Simulation summary

Q: What does ωB97M-V/SMD//B3LYP-D4 with no outer waters give for the aqueous [MoO₂(C₂H₂O₃)(OH)(H₂O)]⁻ ion (distorted octahedral, singlet, ligand bound by 1 alcohol O and 1 carboxyl O; ligand, in any protonation state: glycolate)?
A: The Wiberg bond order from Mo to the ligand's alcohol O is 0.72, the Wiberg bond index (WBI) for Mo–O(carboxyl) is 0.31, the Wiberg bond order between Mo and the oxo ligand is 1.66, the WBO(Mo–OH) is 0.73 and the Wiberg bond index (WBI) of the Mo–water bond is 0.12.